{"formula": "In2GaSb3", "sg": "C2/m", "xc": "PET-OMAD-S (machine-learned potential)", "Hill-averaged shear modulus G_H [GPa]": 17.26, "Young's modulus E in the Hill approximation [GPa]": 45.65, "ν (Hill average)": 0.322, "polycrystalline longitudinal sound velocity [km s⁻¹]": 3.044, "transverse elastic wave velocity in the polycrystal [km s⁻¹]": 1.558, "θ_D from the mean sound velocity [K]": 175.7}
{"formula": "NbSr2SbO7", "sg": "Cm", "xc": "SevenNet-l3i5 (machine-learned potential)", "Hill-averaged shear modulus G_H [GPa]": 59.95, "Young's modulus E in the Hill approximation [GPa]": 152.5, "highest phonon frequency at q = 0 for the cell used in the calculation [1/cm]": 819.6, "ν (Hill average)": 0.272, "polycrystalline longitudinal sound velocity [km s⁻¹]": 6.060, "transverse elastic wave velocity in the polycrystal [km s⁻¹]": 3.391}
{"formula": "Pb4S3Se", "sg": "Pmmn", "xc": "PET-OMat-S (machine-learned potential)", "Hill-averaged shear modulus G_H [GPa]": 25.26, "Young's modulus E in the Hill approximation [GPa]": 64.47, "ν (Hill average)": 0.276, "polycrystalline longitudinal sound velocity [km s⁻¹]": 3.302, "transverse elastic wave velocity in the polycrystal [km s⁻¹]": 1.836, "θ_D from the mean sound velocity [K]": 200.9}
{"formula": "Ga2PtRhCa", "sg": "P4/nmm", "xc": "PBEsol", "Hill-averaged shear modulus G_H [GPa]": 28.93, "Young's modulus E in the Hill approximation [GPa]": 80.19, "stiffness matrix element C11 [GPa]": 150.1, "stiffness matrix element C12 [GPa]": 87.38, "stiffness matrix element C13 [GPa]": 107.0, "stiffness matrix element C33 [GPa]": 159.2}
{"formula": "NiCu3Ti12", "sg": "I4/mmm", "xc": "PET-OMat-S (machine-learned potential)", "Hill-averaged shear modulus G_H [GPa]": 49.05, "Young's modulus E in the Hill approximation [GPa]": 129.0, "highest phonon frequency at q = 0 for the cell used in the calculation [1/cm]": 280.7, "mixing energy relative to Ti3Cu and Ti3Ni in the P4/mmm structure [meV atom⁻¹]": 8.448, "ν (Hill average)": 0.315, "polycrystalline longitudinal sound velocity [km s⁻¹]": 5.774}
{"formula": "Co2Pd2Ni3", "sg": "R3m", "xc": "EAM (force field)", "Hill-averaged shear modulus G_H [GPa]": 59.88, "Young's modulus E in the Hill approximation [GPa]": 160.0, "stiffness matrix element C11 [GPa]": 258.5, "stiffness matrix element C12 [GPa]": 121.3, "stiffness matrix element C13 [GPa]": 105.0, "stiffness matrix element C33 [GPa]": 281.6}
{"formula": "AlCrIn2O6", "sg": "R3", "xc": "r2SCAN", "Hill-averaged shear modulus G_H [GPa]": 100.6, "Young's modulus E in the Hill approximation [GPa]": 257.5, "stiffness matrix element C11 [GPa]": 375.5, "stiffness matrix element C12 [GPa]": 165.0, "stiffness matrix element C13 [GPa]": 116.8}
{"formula": "Ba3Be3As2PH3", "sg": "R3", "xc": "SevenNet-l3i5 (machine-learned potential)", "Hill-averaged shear modulus G_H [GPa]": 28.51, "Young's modulus E in the Hill approximation [GPa]": 73.99, "highest phonon frequency at q = 0 for the cell used in the calculation [1/cm]": 1390, "mixing energy relative to BaBePH and BaBeAsH in the P3m1 structure [meV atom⁻¹]": -0.978, "ν (Hill average)": 0.298, "polycrystalline longitudinal sound velocity [km s⁻¹]": 4.640}
{"formula": "Al3InP2Sb2", "sg": "C2", "xc": "PET-OMAD-S (machine-learned potential)", "Hill-averaged shear modulus G_H [GPa]": 30.62, "Young's modulus E in the Hill approximation [GPa]": 78.82, "highest phonon frequency at q = 0 for the cell used in the calculation [1/cm]": 418.5, "ν (Hill average)": 0.287, "Vickers hardness predicted by an empirical model [GPa]": 4.624, "polycrystalline longitudinal sound velocity [km s⁻¹]": 5.009}
{"formula": "AuCo4Ru4", "sg": "I4/mmm", "xc": "MACE-MPA-0 (machine-learned potential)", "Hill-averaged shear modulus G_H [GPa]": 113.3, "Young's modulus E in the Hill approximation [GPa]": 289.2, "stiffness matrix element C11 [GPa]": 374.9, "stiffness matrix element C12 [GPa]": 108.8, "stiffness matrix element C13 [GPa]": 152.4, "stiffness matrix element C33 [GPa]": 356.5}
{"formula": "Al4ZnMgO8", "sg": "Amm2", "xc": "SevenNet-0+D3(BJ) (machine-learned potential)", "Hill-averaged shear modulus G_H [GPa]": 94.41, "Young's modulus E in the Hill approximation [GPa]": 245.6, "highest phonon frequency at q = 0 for the cell used in the calculation [1/cm]": 747.4, "mixing energy relative to MgAl2O4 and ZnAl2O4 in the Cmcm structure [meV atom⁻¹]": -2.396, "ν (Hill average)": 0.301, "polycrystalline longitudinal sound velocity [km s⁻¹]": 8.630}
{"formula": "Co4Pt5Ni4", "sg": "I4/m", "xc": "EAM (force field)", "Hill-averaged shear modulus G_H [GPa]": 54.90, "Young's modulus E in the Hill approximation [GPa]": 151.0, "stiffness matrix element C11 [GPa]": 246.8, "stiffness matrix element C12 [GPa]": 169.6, "stiffness matrix element C13 [GPa]": 183.3, "stiffness matrix element C33 [GPa]": 249.2}
{"formula": "BiSn5In2Ni4", "sg": "P-42m", "xc": "PET-OMat-S (machine-learned potential)", "Hill-averaged shear modulus G_H [GPa]": 26.65, "Young's modulus E in the Hill approximation [GPa]": 71.37, "highest phonon frequency at q = 0 for the cell used in the calculation [1/cm]": 174.9, "mixing energy relative to Ni2InSn3 and Ni2InBi3 in the P42/mcm structure [meV atom⁻¹]": 16.17, "ν (Hill average)": 0.339, "polycrystalline longitudinal sound velocity [km s⁻¹]": 3.625}
{"formula": "AlMg2NaSe4", "sg": "I-42m", "xc": "MACE-MPA-0 (machine-learned potential)", "Hill-averaged shear modulus G_H [GPa]": 12.61, "Young's modulus E in the Hill approximation [GPa]": 34.12, "stiffness matrix element C11 [GPa]": 56.01, "stiffness matrix element C12 [GPa]": 30.48, "stiffness matrix element C13 [GPa]": 34.24, "stiffness matrix element C33 [GPa]": 41.40}
{"formula": "Ni2MnSr3O9", "sg": "P-3m1", "xc": "PET-OMat-S (machine-learned potential)", "Hill-averaged shear modulus G_H [GPa]": 49.48, "Young's modulus E in the Hill approximation [GPa]": 129.5, "highest phonon frequency at q = 0 for the cell used in the calculation [1/cm]": 599.9, "ν (Hill average)": 0.308, "polycrystalline longitudinal sound velocity [km s⁻¹]": 5.765, "transverse elastic wave velocity in the polycrystal [km s⁻¹]": 3.036}
{"formula": "BiSnPt2", "sg": "Pmmn", "xc": "PET-OMAD-S (machine-learned potential)", "Hill-averaged shear modulus G_H [GPa]": 38.20, "Young's modulus E in the Hill approximation [GPa]": 103.8, "ν (Hill average)": 0.358, "polycrystalline longitudinal sound velocity [km s⁻¹]": 3.510, "transverse elastic wave velocity in the polycrystal [km s⁻¹]": 1.651, "θ_D from the mean sound velocity [K]": 199.7}
{"formula": "Ti2WSi2C5", "sg": "R3m", "xc": "PET-OMat-S (machine-learned potential)", "Hill-averaged shear modulus G_H [GPa]": 62.68, "Young's modulus E in the Hill approximation [GPa]": 168.8, "stiffness matrix element C11 [GPa]": 303.1, "stiffness matrix element C12 [GPa]": 117.4, "stiffness matrix element C13 [GPa]": 111.7, "stiffness matrix element C33 [GPa]": 367.0}
{"formula": "BaMgCu2Si2", "sg": "P-3m1", "xc": "PET-OMAD-S (machine-learned potential)", "Hill-averaged shear modulus G_H [GPa]": 42.49, "Young's modulus E in the Hill approximation [GPa]": 104.9, "stiffness matrix element C11 [GPa]": 140.0, "stiffness matrix element C12 [GPa]": 40.68, "stiffness matrix element C13 [GPa]": 29.38, "stiffness matrix element C33 [GPa]": 117.0}
{"formula": "Hg5S2Te3", "sg": "I-4m2", "xc": "Stillinger-Weber (force field)", "Hill-averaged shear modulus G_H [GPa]": 16.33, "Young's modulus E in the Hill approximation [GPa]": 44.15, "stiffness matrix element C11 [GPa]": 70.26, "stiffness matrix element C12 [GPa]": 34.85, "stiffness matrix element C13 [GPa]": 42.61, "stiffness matrix element C33 [GPa]": 67.33}
{"formula": "stannic sulfide", "sg": "P42/nmc", "xc": "r2SCAN+D3(BJ)", "Hill-averaged shear modulus G_H [GPa]": 14.61, "Young's modulus E in the Hill approximation [GPa]": 37.42, "stiffness matrix element C11 [GPa]": 106.0, "stiffness matrix element C12 [GPa]": 3.53, "stiffness matrix element C13 [GPa]": 16.20, "stiffness matrix element C33 [GPa]": 24.09}
{"formula": "Co7Pd2Ni", "sg": "P3m1", "xc": "PET-OMat-S (machine-learned potential)", "Hill-averaged shear modulus G_H [GPa]": 84.12, "Young's modulus E in the Hill approximation [GPa]": 218.0, "stiffness matrix element C11 [GPa]": 305.9, "stiffness matrix element C12 [GPa]": 132.7, "stiffness matrix element C13 [GPa]": 100.7, "stiffness matrix element C33 [GPa]": 321.6}
{"formula": "Ga2HfY2", "sg": "P4/mbm", "xc": "PET-OMAD-S (machine-learned potential)", "Hill-averaged shear modulus G_H [GPa]": 38.63, "Young's modulus E in the Hill approximation [GPa]": 98.21, "stiffness matrix element C11 [GPa]": 111.1, "stiffness matrix element C12 [GPa]": 60.58, "stiffness matrix element C13 [GPa]": 49.60, "stiffness matrix element C33 [GPa]": 104.2}
{"formula": "CoRhIrV", "sg": "P2/m", "xc": "SevenNet-l3i5 (machine-learned potential)", "Hill-averaged shear modulus G_H [GPa]": 115.6, "Young's modulus E in the Hill approximation [GPa]": 299.6, "ν (Hill average)": 0.295, "polycrystalline longitudinal sound velocity [km s⁻¹]": 5.570, "transverse elastic wave velocity in the polycrystal [km s⁻¹]": 3.003, "θ_D from the mean sound velocity [K]": 423.2}
{"formula": "Ba3STeSe", "sg": "P2/m", "xc": "PBEsol", "Hill-averaged shear modulus G_H [GPa]": 21.89, "Young's modulus E in the Hill approximation [GPa]": 55.20, "ν (Hill average)": 0.261, "polycrystalline longitudinal sound velocity [km s⁻¹]": 3.698, "transverse elastic wave velocity in the polycrystal [km s⁻¹]": 2.103, "θ_D from the mean sound velocity [K]": 210.0}